r2SCAN+rVV10 run on β-ZrF4(100) with one added ZrF4 unit, reaction Zr(OH)4* → Zr(OH)4(g) at the added Zr atom (originally bonded to 6 F), 1.54 nm² cell (remark: not checked against measurements) finished: etch product desorption energy = 3.42 eV
binary-encounter-Bethe (BEB) theory on G0W0 levels//ωB97X-D3(BJ) run on gaseous AlMe2(iPr), name: isopropyldimethylaluminium (remark: not checked against measurements) finished: electron ionization (EI) cross-section peak energy = 68 eV
HSE06-D3(BJ)//r2SCAN+rVV10 run on bulk CaO [Fm-3m], etch reaction CaO(s) + 2 HCl(g) + TMEDA(g) → CaCl2(TMEDA)(g) + H2O(g) (TMEDA = tetramethylethylenediamine) (remark: only r2SCAN+rVV10 has a lab check's verdict) finished: energy of the overall reaction per atom removed = -1.02 eV
rev-vdW-DF2 run on CH₃NCH₂ on Al-terminated Al₃Ta(110) with 8.6 O atoms per nm² preadsorbed, slab cell with a surface area of 1.4 nm² (remark: this method missed its lab check on clean surfaces; the surface itself rearranges; the layer has a lower arrangement that the search missed; the search may have missed a lower arrangement of the layer) finished: ΔE_ads (negative for stable adsorption) = -2.06 eV
optB88-vdW//rev-vdW-DF2 run on Rh(CH₂CHCH₂)(CO)₂* → Rh(CH₂CHCH₂)(CO)* + CO* step on a mixed Al/Rh-terminated RhAl(110) slab carrying 7.9 co-adsorbed H per nm², slab cell with a surface area of 1.01 nm² (remark: the same calculation in rev-vdW-DF2 missed its lab check on clean surfaces' barriers) finished: activation barrier relative to the adsorbed reactant = 0.41 eV, apparent activation barrier, referenced to the gas-phase reactant = -1.82 eV, E_TS(covered) − E_TS(clean), both relative to the gas phase = 0.81 eV
optB88-vdW//rev-vdW-DF2 run on the reaction MoH2Cp2* → MoHCp2* + H* on Mo(110) (remark: the same calculation in rev-vdW-DF2 missed its lab check; an adsorbate's ring lies on the surface, and has nearly left its metal; it probably has a faster way to split) finished: activation barrier relative to the adsorbed reactant = 0.13 eV
r2SCAN meta-GGA run on bulk BAs (F-43m) in which 1.56% of the arsenic sites are occupied by selenium (impurity density 5.7×10²⁰ cm⁻³), periodic dopants in charge state q = 0, undoped lattice parameters from r2SCAN, w/o SOC (remark: the same calculation in HSE06 missed its lab check) finished: calculated dopant-induced band-gap change ΔE_g between host-derived band edges = -0.026 eV
LC-ωPBE-D3(BJ)/SMD//B3LYP-D4 run on Ge-O bond-breaking step in wet etching of SiGe (modeled by the GeH(SiH₃)₂-OH cluster) by liquid water, 3 additional explicit water molecules, pure water, associative mechanism (remark: this method missed its lab check) finished: relative Gibbs energy of the pre-reactive complex (25 °C, separated reactants as zero) = 14.0 kJ mol⁻¹, ΔG_IM relative to the sum of the isolated reactants (adduct intermediate, T = 25 °C) = 103.2 kJ mol⁻¹, product-complex free energy at 25 °C, referenced to the free reactants = 16.7 kJ mol⁻¹
r2SCAN+rVV10 run on α-cristobalite SiO2(101) with 4.9 single silanols per nm², reaction Al-O-H* + ZrCl4 → Al-O-ZrCl3* + HCl (next cycle's ligand exchange; following O-H* + AlMe3 → O-AlMe2* + CH4 and then O-AlMe2* + H2O → O-AlMe(OH)* + CH4 and then O-AlMe(OH)* + H2O → O-Al(OH)2* + CH4; the grafted Al is bonded to one O and one OH of the surface), 1.63 nm² cell (remark: the starting surface has a lower form; so low a frequency is only rough) finished: transition-state ν_imag (lower bound) = 193 1/cm
DD-PBE0 on HSE06 geometries run on GaN, point defect Mo_Ga, charge +2, spin 1/2, about Cs symmetry, nucleus: Ga with 4 N at 1.92 to 2.01 Å, 3.26 Å from the atom with the most spin, mean of 2 alike (remark: the isotropic part lacks core polarization) finished: ⁶⁹Ga isotropic hyperfine coupling = 70.2 MHz, dipolar hyperfine coupling T(⁶⁹Ga) (A∥ = A_iso + 2T) = 5.12 MHz
DD-PBE0 on r2SCAN+rVV10 geometries run on Zr-site-substituted BaZrO₃ in the perovskite structure (1 Ge per 8 f.u.), stress-free, space group Pm-3m (remark: not checked against measurements; its symmetry isn't settled) finished: calculated band gap E_g = 5.2 eV
HSE06 ΔSCF on r2SCAN geometries run on amorphous In-Zn-O with In:Zn = 5:1, Zn atom (neighbours O at 1.95, 2.05, 2.05 and 2.19 Å; H at 1.89 Å; nearest metal In at 3.06 Å; 1.89 Å from the defect) at an O vacancy holding one H (charge +1; as H on metal; the missing O was bonded to 3 In and 1 Zn; nearest metals In at 1.8 Å, In at 2.0 Å, Zn at 2.2 Å, In at 2.4 Å and In at 3.4 Å) (remark: not checked against measurements; a learned potential made the glass; includes a lasting rearrangement of the glass; without the cell's charged background, about 0.2 eV higher per unit of positive charge) finished: Zn 2p chemical shift in binding energy, referenced to the average of all Zn sites in the defect-free film = 0.50 eV
HSE06 hybrid DFT run on ZnSe, point defect v_Zn, ground-state structure at each charge state q (remark: not checked against measurements) finished: relaxation volume (charge state -2, electron reservoir at the VBM) = -11.4 Å^3, relaxation volume in charge state -2 with the Fermi level at the conduction band minimum = -34.5 Å^3, formation energy shift per percent of tensile biaxial (001) strain, q = -2, at E_F = E_V = 38 meV/%, dE_f/dε (uniaxial stress ∥ [110], tensile ε > 0, q = -2, E_F = E_VBM) = 19 meV/%
GGA-PBEsol run on ZrO₂ + 6.25 at.% La + 3.12 at.% Mo (cation basis), orthorhombic Pbca, antipolar, relaxed lattice parameters and positions (zero stress), one Zr₂₉La₂MoO₆₄ SQS, no configurational averaging (remark: not checked against measurements) finished: pseudocubic lattice parameter, shortest axis = 5.061 Å, b_pc (a_pc ≤ b_pc ≤ c_pc) = 5.106 Å, maximum pseudocubic lattice parameter = 5.268 Å
ωB97M-V/C-PCM//B3LYP-D4 run on aqueous-phase scission of the silicon–oxygen bond in SiF₃-OSiH₃ (a molecular model for SiO₂) by the HF₂⁻ ion, etchant 1 mol dm⁻³, 1 additional explicit solvent water, associative mechanism (remark: this method missed its lab check; the change with temperature is unreliable; with so few waters the barrier may be far off) finished: log10 of the per-bond transition state theory rate in s⁻¹ at 80 °C in 1 M etchant = 6.7
LAK on r2SCAN geometries run on amorphous mixed oxide of indium, gallium and zinc in the atomic proportions 1:4:1, O atom (bonded to 3 Ga and 1 Zn at 1.85 to 2.24 Å), quenched, defect-free, sample ID 6 (remark: such values missed their lab check; a learned potential made the glass) finished: ¹⁷O quadrupolar coupling constant C_Q = -4.22 MHz